First-principles data

Crystal & Space group & Theory & Remark & Nb4PdIn–Hf4PdIn mixing energy (Cmmm endmembers as reference) [meV atom⁻¹] \\
\hline
Hf3NbPdIn & Pm & PET-OMat-S (machine-learned potential) & doubtful: the cell and its end members may not have kept one structure & 31.62 \\
Hf2Nb2PdIn & Pm & WC & doubtful: the cell and its end members may not have kept one structure & 50.13 \\